Compound, Symmetry, Case, Method, Remark, ²⁷Al nuclear quadrupole coupling constant (NQCC) [MHz], N↑ − N↓ in the atom's Voronoi cell [electrons]
wurtzite AlN, P63mc, "Ca on Al's site next to Ca on Al's site, charge 0, spin 1, about C1 symmetry, nucleus: Al with 4 N at 1.86 to 1.90 Å, 3.81 Å from the atom with the most spin", r²SCAN on HSE06 geometries, -, 5.41, -0.005
theta-Al2O3, -, "magnesium–vacancy complex (Mg(Al)–V(Al)), charge -1, spin 3/2, on the Al site with 4 O at a mean 1.77 Å and the Al site with 6 O at a mean 1.93 Å, about Cs symmetry, nucleus: Al with 6 O at 1.80 to 1.99 Å, part of the defect, 6.25 Å from the atom with the most spin", r²SCAN on HSE06 geometries, the ground state is unsure, -7.21, -0.003